Relaxed structures from a DFT study of the recoil ejection of H2O from the surface of α-quartz SiO2(0001) with 9.7 geminal silanols per nm², then modified (added HF: 1.4 per nm²)

They can include metastable forms, forms that only their symmetry keeps from distorting, and reference structures, such as a clean host or a free molecule. Many lattices were held, and may come from another functional. Learned potentials proposed many of the starting structures, and made any amorphous part.

A slab (2 F, 30 H, 84 O and 35 Si atoms), relaxed in r2SCAN with the first 56 atoms held:
151
Lattice="12.8783 0 0 -6.4392 11.153 0 0 0 25.3" pbc="T T F"
O 4.898 0.035 2
H 0.004 0.703 2.009
O 0.299 1.628 2
H 8.283 2.296 2.009
O 8.578 3.221 2
H 3.683 3.89 2.009
O 3.978 4.815 2
H -0.916 5.483 2.009
O -0.621 6.408 2
H 7.363 7.076 2.009
O 7.658 8.001 2
H 2.764 8.669 2.009
O 3.058 9.595 2
H -1.836 10.263 2.009
H 6.634 0.006 2.192
H 2.035 1.599 2.192
H 10.314 3.192 2.192
H 5.714 4.786 2.192
H 1.115 6.379 2.192
H -3.484 7.972 2.192
H 4.794 9.565 2.192
O 7.541 0.274 2.441
O 2.942 1.867 2.441
O -1.658 3.46 2.441
O 6.621 5.053 2.441
O 2.022 6.647 2.441
O -2.578 8.24 2.441
O 5.701 9.833 2.441
Si 4.106 0.968 3.098
Si -0.493 2.562 3.098
Si 7.786 4.155 3.098
Si 3.187 5.748 3.098
Si -1.413 7.341 3.098
Si 6.866 8.935 3.098
Si 2.267 10.528 3.098
O 9.677 0.513 3.697
O 5.077 2.107 3.697
O 0.478 3.7 3.697
O 8.757 5.293 3.697
O 4.157 6.887 3.697
O -0.442 8.48 3.697
O -5.042 10.073 3.697
O -0.869 1.538 4.291
O 7.41 3.131 4.291
O 2.81 4.724 4.291
O -1.789 6.317 4.291
O 6.49 7.911 4.291
O 1.891 9.504 4.291
O -2.709 11.097 4.291
Si 10.744 0.739 4.89
Si 6.144 2.333 4.89
Si 1.545 3.926 4.89
Si -3.054 5.519 4.89
Si 5.225 7.113 4.89
Si 0.625 8.706 4.89
Si -3.974 10.299 4.89
O 6.607 0.916 5.497
O 2.008 2.519 5.521
O 10.297 4.113 5.516
O 5.7 5.705 5.509
O 1.101 7.305 5.524
O -3.497 8.891 5.507
O 4.775 10.477 5.495
O 10.067 1.584 6.088
O 5.479 3.18 6.097
O 0.872 4.78 6.091
O 9.15 6.374 6.093
O 4.53 7.95 6.083
O -0.082 9.543 6.074
O -4.651 11.143 6.088
Si 1.744 1.469 6.723
Si 10.039 3.066 6.723
Si 5.455 4.667 6.725
Si 0.85 6.261 6.735
Si -3.75 7.86 6.728
Si 4.481 9.437 6.698
Si -0.13 11.025 6.694
O 4.858 0.082 7.36
O 0.295 1.651 7.408
O 8.602 3.274 7.422
O 4.025 4.875 7.441
O 7.695 8.108 7.434
O 3.026 9.664 7.355
O -0.577 6.478 7.456
O 7.424 0.075 7.84
O -1.691 3.269 7.845
O 6.612 4.891 7.831
O 2.011 6.467 7.843
O -2.597 8.075 7.841
O 5.601 9.639 7.84
O 2.878 1.687 7.858
Si 4.165 0.974 8.514
Si -0.425 2.555 8.537
Si 7.876 4.19 8.542
Si 6.908 9.003 8.529
Si 2.296 10.561 8.483
Si 3.282 5.782 8.557
Si -1.322 7.399 8.563
O 9.744 0.571 8.973
O 5.229 2.035 9.085
O 0.644 3.607 9.11
O 8.934 5.263 9.109
O 4.315 6.873 9.141
O -0.292 8.498 9.135
O -5.02 10.197 9.061
O 3.706 0.078 9.782
O -0.92 1.672 9.809
O 7.394 3.316 9.809
O 2.802 4.904 9.824
O -1.803 6.547 9.847
O 6.489 8.138 9.823
O 1.917 9.705 9.793
Si 10.626 0.907 10.273
Si -4.037 10.459 10.313
Si 6.169 2.416 10.351
Si 1.575 4.011 10.373
Si -2.978 5.573 10.376
Si 5.322 7.167 10.381
Si 0.701 8.817 10.385
F -3.563 9.047 10.871
O -2.123 4.316 10.963
O 6.163 5.901 10.954
F 4.655 10.717 10.975
O 6.939 1.192 11.078
O 2.332 2.792 11.124
O 1.42 7.532 11.05
H 5.745 5.063 11.243
H 1.016 6.654 11.221
H 6.576 0.308 11.318
O 9.776 1.798 11.333
H 10.315 3.496 11.271
H -0.318 4.722 11.317
H 8.813 1.615 11.373
H 1.945 1.927 11.377
H 4.304 3.155 11.378
O 5.267 3.323 11.371
O 0.643 4.92 11.366
H 8.059 6.259 11.434
O 1.708 0.157 11.496
H 3.533 7.932 11.509
O -0.079 9.742 11.478
O 9.026 6.255 11.563
O 4.501 7.888 11.587
H -0.744 9.266 12.034
H -5.413 10.821 12.037
H -2.586 7.812 12.359
H 5.676 9.401 12.386
O -1.821 8.171 12.839
O 6.443 9.787 12.847
H -1.506 7.462 13.411
H 6.833 9.071 13.362
